Calculated properties

Within HSE06, a V_N–H complex near the Al₂SiO₅/GaN(0001) interface (1.5 Å into the GaN from interface 1, the Ga face, (0001), of GaN against Al2SiO5) (remark: one site in one model; the passivant doesn't stay bonded at the defect) is found to have a total spin moment in charge state 0 of 0.00 μB, a shortest bond distance from the H atom, to a neighbouring N, charge state 0 of 1.018 Å and an intrinsic atomic orbital charge, H atom, q = 0 of 0.28 e.

Within r2SCAN+rVV10, a top Sc atom (originally bonded to 5 F) carrying 1 OH (the surface has 1 F fewer) on ScF₃(100) surface at its five-coordinated site (1.62 nm² cell) (remark: includes a rearrangement of the surface) is found to have a net Bader charge on the Sc atom of 2.27 e, a Σq_Bader over the ligands of -0.69 e, an outward displacement of the Sc atom of -0.02 Å, a smallest bond length linking the scandium atom to the surface of 1.99 Å and a no. of Sc-surface bonds left of 5.

A Ti_Al center in AlGa₃P₄ [P4̄3m] (an ordered alloy, with the pure elements as reservoirs) was studied in rev-vdW-DF2 with HSE06 band edges (remark: not checked against measurements), where its formation energy (EF = Eg/2) equals 1.20 eV and its lowest-formation-energy charge state at midgap equals 0.00 e.

subsurface interstitial C under the stepped Ru(10-15) surface (1.0 C atoms/nm², most stable site up to 2.15 Å deep) was studied in rev-vdW-DF2, where its height h of C above the top atoms of the bare surface equals -0.68 Å, its nearest C–Ru separation equals 1.84 Å and its atoms-in-molecules (AIM) charge of carbon equals -0.58 e.

the cleavage of AlClI₂* into AlClI* and I* on Al/Cu-terminated η2-CuAl(001) (setting with b shortest and a longest) was studied in optB88-vdW//rev-vdW-DF2 (remark: the same calculation in rev-vdW-DF2 missed its lab check), where its activation barrier relative to the adsorbed reactant equals 0.36 eV and its TS energy vs. gas-phase reactant equals -2.17 eV.

The S_As–Vac_Ga center in ZB gallium(III) arsenide (charge -1, spin 1/2, about Cs symmetry, nucleus: As with 4 Ga at 2.45 to 2.47 Å, 4.16 Å from the atom with the most spin, mean of 2 alike) was studied in r2SCAN on HSE06 geometries (remark: rough, as it's sensitive to the k-mesh), where its CQ(⁷⁵As) equals -5.74 MHz.

Within r2SCAN+rVV10//rev-vdW-DF2, the surface step Al(CH₃)₂Cl(ads) → Al(CH₃)Cl(ads) + CH₃(ads) on Al/Ni-terminated NiAl(110) with a preadsorbed acac coverage of 2.4 nm⁻² (1.64 nm² cell, acac: acetylacetonate) (remark: the same calculation in rev-vdW-DF2 missed its lab check on clean surfaces' barriers; the saddle has no imaginary mode on a rigid slab; the clean surface's cell may differ in width) is found to have a transition-state destabilisation relative to the clean surface, both energies referenced to the gas (positive = less stable) of 0.30 eV.

Within rev-vdW-DF2, ZyALD (CpZr(NMe2)3) on clean W(110) (coverage 0.88 per nm², intact) (remark: partly dissociated, with a bond stretched by over 18%) is found to have a shortest bond from adsorbate Zr to surface W of 2.96 Å.

Within r2SCAN + spin-orbit coupling, GaPtSc [Pnma] (remark: not checked against measurements) is found to have a product of bulk resistivity and electron mean free path for current along a, with constant mean free path of 10.0 ×10⁻¹⁶ Ω m², a (ρ₀λ)_b, constant mean free path of 14.6 ×10⁻¹⁶ Ω m², a (ρ₀λ)_c, constant mean free path of 27.3 ×10⁻¹⁶ Ω m² and a direction-averaged ρ₀λ product (constant mean free path approximation) of 14.7 ×10⁻¹⁶ Ω m².

A Zn atom (bonded to 4 O; 1.92 Å from the defect) at an O vacancy (charge 0; the missing O was bonded to 2 In and 2 Zn; nearest metals In at 1.7 Å, Zn at 1.9 Å, Zn at 2.1 Å, In at 2.9 Å and Zn at 3.2 Å) in amorphous oxide of In and Zn in the atomic ratio 1:5 was studied in r2SCAN (remark: not checked against measurements; a learned potential made the glass; it may ionize in a larger cell; with the core hole its sign may differ), where its ΔEB(Zn 1s, initial state) with respect to the pristine-film Zn average equals 0.24 eV and its initial-state ΔBE(Zn 1s) vs. the same atom without the defect equals 0.39 eV.

Within transition-state theory on HSE06-D3(BJ)//r2SCAN+rVV10, the reaction Si-O-H* + GaMe3 → Si-O-GaMe2* + CH4 (next cycle's ligand exchange; following O-H* + SiCl4 → O-SiCl3* + HCl and then O-SiCl3* + H2O → O-SiCl2(OH)* + HCl and then O-SiCl2(OH)* + H2O → O-SiCl(OH)2* + HCl and then O-SiCl(OH)2* + H2O → O-Si(OH)3* + HCl; the grafted Si is bonded to one O of the surface) on α-cristobalite SiO2(101) with 4.9 single silanols per nm² (1.63 nm² cell) (remark: r2SCAN+rVV10 missed its lab check on barriers) is found to have a log10 of the rate constant (s⁻¹) for reaction from the adsorbed state at 300 °C of 6.8 and a log10 of the rate constant (s⁻¹) for reaction from the adsorbed state at 400 °C of 7.7.

An O atom (bonded to 1 Ga and 2 Zn; to 2 Ga and 1 Zn without the defect; 2.74 Å from the defect) at an O vacancy holding one H (charge +1; as H on metal; the missing O was bonded to 1 Ga and 3 Zn; nearest metals Zn at 1.9 Å, Zn at 1.9 Å, Ga at 2.4 Å, Zn at 3.0 Å and Ga at 3.4 Å) in a-In–Ga–Zn–O with cation ratio In:Ga:Zn = 1:3:2 was studied in r2SCAN (remark: not checked against measurements; a learned potential made the glass; without the cell's charged background, about 0.2 eV higher per unit of positive charge; with the core hole its sign may differ), where its ΔEB(O 1s, initial state) with respect to the pristine-film O average equals -0.72 eV and its initial-state ΔBE(O 1s) vs. the same atom without the defect equals -0.12 eV.

Within PBEsol on HSE06 geometries, the Mn_Ga–S_N center in wurtzite gallium(III) nitride (charge 0, spin 5/2, about Cs symmetry, nucleus: Ga with 4 N at 1.91 to 1.96 Å, 3.02 Å from the atom with the most spin, mean of 2 alike) (remark: the isotropic part lacks core polarization) is found to have a gallium-69 contact hyperfine constant of 8.71 MHz and a dipolar hyperfine coupling T(⁶⁹Ga) (A∥ = A_iso + 2T) of 0.65 MHz.

Within harmonic transition-state theory on RPBE//rev-vdW-DF2, the reaction MoBr4* → MoBr3* + Br* on Si-terminated Mo3Si(110) precovered with 7.4 Cl per nm² (1.35 nm² cell) (remark: the layer rearranges into a higher form than its reference, and a lower one may exist; any barrier to entering the layer is left out; may be too fast, as any rise to the separated fragments isn't counted) is found to have a log10 of the reactive sticking coefficient at 300 °C, neglecting site blocking by the layer of -14.1.

the reaction CO* → C* + O* on Si-terminated NbSi2(10-12) precovered with 11.7 O per nm² (1.53 nm² cell) was studied in harmonic transition-state theory on rev-vdW-DF2 (remark: this method missed its lab check on clean surfaces' barriers; the surface itself rearranges; the layer rearranges into a higher form than its reference, and a lower one may exist; the layer has a lower arrangement that the search missed; may include a further rebuilding of the surface), where its log10(kf/s⁻¹) at 200 °C equals 8.6, its log10(kf/s⁻¹) at 300 °C equals 9.1 and its log10(kf/s⁻¹) at 400 °C equals 9.5.

perovskite SrZrO3 with 2 Sn for Zr in 8 formula units (one quasi-random cell, stress-free, space group P21/m, pseudocubic axes a ≤ b ≤ c, single domain at 0 K and fixed strain) was studied in r2SCAN+rVV10 with PBEsol's Born charges and ε∞ (remark: this method missed its lab check), where its smallest principal component of the static permittivity tensor equals 24.6, its intermediate principal value of the static permittivity tensor equals 28.5 and its highest principal value of the static permittivity tensor equals 30.1.